Computed values

Within GGA-PBEsol, Cs2MgGeS4 (I-42m) is found to have a bulk modulus of 25 GPa.
Within HSE12s, MnCuCoAl (F-43m) is found to have a bulk modulus of 95 GPa.
Within GGA-PBEsol, AgSbTe2 (R-3m) is found to have a bulk modulus of 61 GPa. In experiments on AgSbTe2 (Fm-3m), the bulk modulus is 45 GPa.
Mo₃Pd (Pm-3n) (on the lattice of Nb3Pd) was studied in GGA-PBEsol, where its bulk modulus equals 154 GPa.
Within SevenNet-l3i5 (machine-learned potential), CaRhN (P4₂/mmc) is found to have a bulk modulus of 93 GPa.
Within GGA-PBEsol, Fe₂CrMn (Fm-3m) is found to have a bulk modulus of 248 GPa.
Within GGA-PBEsol, CuCoGe (P-62m) is found to have a bulk modulus of 167 GPa.
MgGeS2 (P4/mmm) was studied in LDA, where its bulk modulus equals 78 GPa.
Within GGA-PBEsol, Ca₂LuPd₇P₃ (I-4m2) is found to have a bulk modulus of 132 GPa.
CoSnCl6 (R-3) was studied in GGA-PBEsol, where its bulk modulus equals 31 GPa.
V₃NbRu₂ (P4/mmm) was studied in SevenNet-l3i5 (machine-learned potential), where its bulk modulus equals 245 GPa.
Within GGA-PBEsol, Hg₅ZnS₄Te₂ (P3m1) is found to have a bulk modulus of 52 GPa.
Within GGA-PBEsol, Sr₄AuCd₃ (Pmm2) (remark: doubtful: it relaxed to a cell whose proportions differ from the given one's by over 8%) is found to have a bulk modulus of 28 GPa.
Zr₂WAu (P4/mmm) was studied in GGA-PBEsol, where its bulk modulus equals 159 GPa.
Within r²SCAN, MgLi₂GeS₄ (I-42m) is found to have a bulk modulus of 45 GPa.
La₄CoBi₂ (P2₁/m) was studied in SevenNet-l3i5 (machine-learned potential) (remark: doubtful: it relaxed to a cell whose proportions differ from the given one's by over 8%), where its bulk modulus equals 35 GPa.